Simulation summary

We ran PET-MAD-S 1.6 (machine-learned potential) on BaCdOPo in P6<sub>3</sub>mc and found that its lowest zone-centre optic mode frequency (negative when imaginary) is 33.21 cm^-1.